CoFeTi4S8 in P-1 by DFT-r2SCAN -> Co 3d projected DOS at the Fermi level (states/eV per Co atom) 0.33, Fe 3d projected DOS at the Fermi level (states/eV per Fe atom) 0.47, Ti 3d projected DOS at the Fermi level (states/eV per Ti atom) 0.97, S 3p projected DOS at the Fermi level (states/eV per S atom) 0.078
Au7InGe2 in I4/mmm by DFT-r2SCAN -> Au 5d projected DOS at the Fermi level (states/eV per Au atom) 0.12, In 5s projected DOS at the Fermi level (states/eV per In atom) 0.18, In 5p projected DOS at the Fermi level (states/eV per In atom) 0.48, Ge 4s projected DOS at the Fermi level (states/eV per Ge atom) 0.12, Ge 4p projected DOS at the Fermi level (states/eV per Ge atom) 0.44
V2CoGe in P21/m by DFT-r2SCAN -> V 3d projected DOS at the Fermi level (states/eV per V atom) 0.91, Co 3d projected DOS at the Fermi level (states/eV per Co atom) 0.66, Ge 4s projected DOS at the Fermi level (states/eV per Ge atom) 0.010, Ge 4p projected DOS at the Fermi level (states/eV per Ge atom) 0.083
LiCr3Cl8 in R-3m by r2SCAN+U+rVV10 -> Cr 3d projected DOS at the Fermi level (states/eV per Cr atom) 1.92, Cl 3p projected DOS at the Fermi level (states/eV per Cl atom) 0.37
Ti4GeSi in P4/mcc by DFT-r2SCAN -> Ti 3d projected DOS at the Fermi level (states/eV per Ti atom) 0.57, Ge 4s projected DOS at the Fermi level (states/eV per Ge atom) 0.010, Ge 4p projected DOS at the Fermi level (states/eV per Ge atom) 0.070, Si 3p projected DOS at the Fermi level (states/eV per Si atom) 0.069
HfN in P63/mmc by DFT-r2SCAN -> Hf 5d projected DOS at the Fermi level (states/eV per Hf atom) 0.34, N 2p projected DOS at the Fermi level (states/eV per N atom) 0.072
Sc3CuS in Cmcm by DFT-r2SCAN -> Sc 3d projected DOS at the Fermi level (states/eV per Sc atom) 0.76, Cu 3d projected DOS at the Fermi level (states/eV per Cu atom) 0.075, S 3p projected DOS at the Fermi level (states/eV per S atom) 0.032
MgIrO4 in Pnc2 by DFT-r2SCAN -> Ir 5d projected DOS at the Fermi level (states/eV per Ir atom) 0.24, O 2p projected DOS at the Fermi level (states/eV per O atom) 0.095